| formula | space group | functional | result |
|---|---|---|---|
| ZnGa$_2$Te$_3$S | P1 | r2SCAN+rVV10 | electron effective mass for density of states calculations 0.24 mₑ; 300 K effective density of conduction-band states N$_C$ 2.9e+18 per cm³; energy difference between the first and second conduction bands 0.69 eV; effective mass of holes 0.50 mₑ; m$_{dh}$* 1.4 mₑ; effective density of states for holes at T = 300 K 4.1e+19 per cm³ |
| TiCoRuAl | F-43m | DFT (r2SCAN) | electron effective mass for density of states calculations 3.9 mₑ; 300 K effective density of conduction-band states N$_C$ 1.9e+20 per cm³; energy difference between the first and second conduction bands 0.00 eV; effective mass of holes 0.28 mₑ; m$_{dh}$* 0.81 mₑ; effective density of states for holes at T = 300 K 1.8e+19 per cm³ |
| Fr$_4$IBr$_3$ | Cmmm | r2SCAN+rVV10 | electron effective mass for density of states calculations 0.33 mₑ; 300 K effective density of conduction-band states N$_C$ 4.8e+18 per cm³; energy difference between the first and second conduction bands 0.82 eV; effective mass of holes 4.2 mₑ; m$_{dh}$* 6.4 mₑ; effective density of states for holes at T = 300 K 4.1e+20 per cm³ |
| AgFe2S3 | P21/c | DFT (r2SCAN) | electron effective mass for density of states calculations 3.9 mₑ; 300 K effective density of conduction-band states N$_C$ 1.9e+20 per cm³; gap to the next-higher conduction band in the same spin channel 0.00 eV; effective mass of holes 3.0 mₑ; m$_{dh}$* 2.7 mₑ; effective density of states for holes at T = 300 K 1.1e+20 per cm³ |
| NaInBr$_2$ | Fd$\bar{3}$m | r2SCAN+rVV10 | electron effective mass for density of states calculations 0.51 mₑ; 300 K effective density of conduction-band states N$_C$ 9e+18 per cm³; energy difference between the first and second conduction bands 0.59 eV; effective mass of holes 1.8 mₑ; m$_{dh}$* 9.1 mₑ; effective density of states for holes at T = 300 K 6.9e+20 per cm³ |
| In$_2$SeS | R3m | r2SCAN+rVV10 | electron effective mass for density of states calculations 1.1 mₑ; 300 K effective density of conduction-band states N$_C$ 2.9e+19 per cm³; energy difference between the first and second conduction bands 1.59 eV; effective mass of holes 0.34 mₑ; m$_{dh}$* 1.7 mₑ; effective density of states for holes at T = 300 K 5.8e+19 per cm³ |
| CuInZrS3 | Cmcm | DFT (r2SCAN) | electron effective mass for density of states calculations 1.3 mₑ; 300 K effective density of conduction-band states N$_C$ 3.5e+19 per cm³; energy difference between the first and second conduction bands 0.01 eV; effective mass of holes 0.52 mₑ; m$_{dh}$* 0.75 mₑ; effective density of states for holes at T = 300 K 1.6e+19 per cm³ |
| K$_2$BaCu(NO$_2$)$_6$ | Fmmm | DFT (r2SCAN) | electron effective mass for density of states calculations 3.0 mₑ; 300 K effective density of conduction-band states N$_C$ 1.3e+20 per cm³; gap to the next-higher conduction band in the same spin channel 0.86 eV; separation between the spin-up and spin-down conduction band minima 0.81 eV; effective mass of holes 3.7 mₑ; m$_{dh}$* 8.5 mₑ |
| ZnWO$_4$ | P2/c | DFT (r2SCAN) | electron effective mass for density of states calculations 1.5 mₑ; 300 K effective density of conduction-band states N$_C$ 4.8e+19 per cm³; energy difference between the first and second conduction bands 0.65 eV; effective mass of holes 2.2 mₑ; m$_{dh}$* 6.8 mₑ; effective density of states for holes at T = 300 K 4.5e+20 per cm³ |
| RaRuF$_6$ | R$\bar{3}$m | DFT (r2SCAN) | electron effective mass for density of states calculations 14 mₑ; 300 K effective density of conduction-band states N$_C$ 1.3e+21 per cm³; gap to the next-higher conduction band in the same spin channel 0.00 eV; effective mass of holes 26 mₑ; m$_{dh}$* 12 mₑ; effective density of states for holes at T = 300 K 1e+21 per cm³ |
| ZnNiVO$_4$ | Imma | r2SCAN+U | electron effective mass for density of states calculations 4.7 mₑ; 300 K effective density of conduction-band states N$_C$ 2.6e+20 per cm³; gap to the next-higher conduction band in the same spin channel 0.06 eV; separation between the spin-up and spin-down conduction band minima 0.73 eV; effective mass of holes 2.8 mₑ; m$_{dh}$* 5.8 mₑ |
| KUSiO$_5$(OH) | P2$_1$ | DFT (r2SCAN) | electron effective mass for density of states calculations 26 mₑ; 300 K effective density of conduction-band states N$_C$ 3.3e+21 per cm³; energy difference between the first and second conduction bands 0.00 eV; effective mass of holes 2.5 mₑ; m$_{dh}$* 5.3 mₑ; effective density of states for holes at T = 300 K 3.1e+20 per cm³ |
| Na2Po | Fm-3m | r2SCAN+rVV10 | electron effective mass for density of states calculations 0.17 mₑ; 300 K effective density of conduction-band states N$_C$ 1.8e+18 per cm³; energy difference between the first and second conduction bands 4.09 eV; effective mass of holes 1.5 mₑ; m$_{dh}$* 5.4 mₑ; effective density of states for holes at T = 300 K 3.1e+20 per cm³ |
| Am(HF)(BF$_4$)$_2$F | P2$_1$/m | DFT (r2SCAN) | electron effective mass for density of states calculations 9.2 mₑ; 300 K effective density of conduction-band states N$_C$ 7e+20 per cm³; gap to the next-higher conduction band in the same spin channel 0.10 eV; separation between the spin-up and spin-down conduction band minima 2.58 eV; effective mass of holes 22 mₑ; m$_{dh}$* 10 mₑ |
| Li$_2$Ni$_2$PdO$_6$ | C2/m | r2SCAN+U | electron effective mass for density of states calculations 3.6 mₑ; 300 K effective density of conduction-band states N$_C$ 1.7e+20 per cm³; gap to the next-higher conduction band in the same spin channel 0.35 eV; effective mass of holes 3.6 mₑ; m$_{dh}$* 6.5 mₑ; effective density of states for holes at T = 300 K 4.2e+20 per cm³ |
| CsYZnO$_3$ | Cmcm | DFT (r2SCAN) | electron effective mass for density of states calculations 0.39 mₑ; 300 K effective density of conduction-band states N$_C$ 6e+18 per cm³; energy difference between the first and second conduction bands 1.52 eV; effective mass of holes 5.6 mₑ; m$_{dh}$* 16 mₑ; effective density of states for holes at T = 300 K 1.7e+21 per cm³ |
| BeSiAsP | Cc | DFT (r2SCAN) | electron effective mass for density of states calculations 1.2 mₑ; 300 K effective density of conduction-band states N$_C$ 3.3e+19 per cm³; energy difference between the first and second conduction bands 0.00 eV; effective mass of holes 0.41 mₑ; m$_{dh}$* 0.90 mₑ; effective density of states for holes at T = 300 K 2.1e+19 per cm³ |
| RbK2Rh3F12 | No. 166 | DFT (r2SCAN) | electron effective mass for density of states calculations 14 mₑ; 300 K effective density of conduction-band states N$_C$ 1.3e+21 per cm³; energy difference between the first and second conduction bands 0.00 eV; effective mass of holes 14 mₑ; m$_{dh}$* 12 mₑ; effective density of states for holes at T = 300 K 1e+21 per cm³ |
| Ge3SeS2 | P21/m | r2SCAN+rVV10 | electron effective mass for density of states calculations 0.41 mₑ; 300 K effective density of conduction-band states N$_C$ 6.6e+18 per cm³; energy difference between the first and second conduction bands 0.29 eV; effective mass of holes 0.75 mₑ; m$_{dh}$* 1.0 mₑ; effective density of states for holes at T = 300 K 2.5e+19 per cm³ |
| ZnScCrO$_4$ | Imma | r2SCAN+U | electron effective mass for density of states calculations 2.5 mₑ; 300 K effective density of conduction-band states N$_C$ 9.8e+19 per cm³; gap to the next-higher conduction band in the same spin channel 0.00 eV; effective mass of holes 3.3 mₑ; m$_{dh}$* 3.6 mₑ; effective density of states for holes at T = 300 K 1.7e+20 per cm³ |
| WMo3Te6Se2 | P3m1 | r2SCAN+rVV10 | electron effective mass for density of states calculations 1.2 mₑ; 300 K effective density of conduction-band states N$_C$ 3.3e+19 per cm³; energy difference between the first and second conduction bands 0.91 eV; effective mass of holes 0.82 mₑ; m$_{dh}$* 1.3 mₑ; effective density of states for holes at T = 300 K 3.7e+19 per cm³ |
| Cs$_2$LiAuCl$_6$ | I4/mmm | r2SCAN+rVV10 | electron effective mass for density of states calculations 5.1 mₑ; 300 K effective density of conduction-band states N$_C$ 2.9e+20 per cm³; energy difference between the first and second conduction bands 4.30 eV; effective mass of holes 2.9 mₑ; m$_{dh}$* 4.7 mₑ; effective density of states for holes at T = 300 K 2.5e+20 per cm³ |
| Ba$_4$CaCu$_2$Fe$_4$F$_{28}$ | C2 | r2SCAN+U | electron effective mass for density of states calculations 15 mₑ; 300 K effective density of conduction-band states N$_C$ 1.5e+21 per cm³; gap to the next-higher conduction band in the same spin channel 0.00 eV; m$_{dh}$* 16 mₑ; effective density of states for holes at T = 300 K 1.6e+21 per cm³; splitting between the top valence band and the next same-spin band 0.01 eV |
| CuAuS | Cmcm | DFT (r2SCAN) | electron effective mass for density of states calculations 0.48 mₑ; 300 K effective density of conduction-band states N$_C$ 8.2e+18 per cm³; energy difference between the first and second conduction bands 0.92 eV; effective mass of holes 1.1 mₑ; m$_{dh}$* 4.7 mₑ; effective density of states for holes at T = 300 K 2.6e+20 per cm³ |
| KLi$_2$AsSe$_4$ | I$\bar{4}$2m | r2SCAN+rVV10 | electron effective mass for density of states calculations 0.51 mₑ; 300 K effective density of conduction-band states N$_C$ 9.1e+18 per cm³; energy difference between the first and second conduction bands 2.42 eV; effective mass of holes 1.6 mₑ; m$_{dh}$* 1.5 mₑ; effective density of states for holes at T = 300 K 4.5e+19 per cm³ |
| In7Br9 | Pa-3 | r2SCAN+rVV10 | electron effective mass for density of states calculations 0.83 mₑ; 300 K effective density of conduction-band states N$_C$ 1.9e+19 per cm³; energy difference between the first and second conduction bands 0.24 eV; effective mass of holes 1.4 mₑ; m$_{dh}$* 2.0 mₑ; effective density of states for holes at T = 300 K 7.1e+19 per cm³ |
| BaHAsO4·H2O | Pbca | DFT (r2SCAN) | electron effective mass for density of states calculations 0.50 mₑ; 300 K effective density of conduction-band states N$_C$ 8.9e+18 per cm³; energy difference between the first and second conduction bands 0.54 eV; effective mass of holes 14 mₑ; m$_{dh}$* 18 mₑ; effective density of states for holes at T = 300 K 1.9e+21 per cm³ |
| Hg$_3$In$_2$S$_6$ | R3 | r2SCAN+rVV10 | electron effective mass for density of states calculations 0.14 mₑ; 300 K effective density of conduction-band states N$_C$ 1.3e+18 per cm³; energy difference between the first and second conduction bands 1.49 eV; effective mass of holes 1.3 mₑ; m$_{dh}$* 2.1 mₑ; effective density of states for holes at T = 300 K 7.4e+19 per cm³ |
| RbV(SO$_4$)$_2$ | P$\bar{3}$ | r2SCAN+U | electron effective mass for density of states calculations 4.5 mₑ; 300 K effective density of conduction-band states N$_C$ 2.4e+20 per cm³; gap to the next-higher conduction band in the same spin channel 2.04 eV; separation between the spin-up and spin-down conduction band minima 1.30 eV; effective mass of holes 5.9 mₑ; m$_{dh}$* 8.6 mₑ |
| C$_{12}$H$_{11}$BrO$_4$ | P$\bar{1}$ | r2SCAN+rVV10 | electron effective mass for density of states calculations 3.2 mₑ; 300 K effective density of conduction-band states N$_C$ 1.5e+20 per cm³; energy difference between the first and second conduction bands 0.06 eV; effective mass of holes 4.5 mₑ; m$_{dh}$* 6.4 mₑ; effective density of states for holes at T = 300 K 4e+20 per cm³ |
| Ba$_3$Sb$_2$ | P$\bar{3}$m1 | r2SCAN+rVV10 | electron effective mass for density of states calculations 0.61 mₑ; 300 K effective density of conduction-band states N$_C$ 1.2e+19 per cm³; energy difference between the first and second conduction bands 1.26 eV; effective mass of holes 0.37 mₑ; m$_{dh}$* 0.45 mₑ; effective density of states for holes at T = 300 K 7.6e+18 per cm³ |
| Y$_3$CuSnS$_7$ | P6$_3$ | DFT (r2SCAN) | electron effective mass for density of states calculations 1.5 mₑ; 300 K effective density of conduction-band states N$_C$ 4.5e+19 per cm³; energy difference between the first and second conduction bands 0.30 eV; effective mass of holes 1.4 mₑ; m$_{dh}$* 2.0 mₑ; effective density of states for holes at T = 300 K 7.2e+19 per cm³ |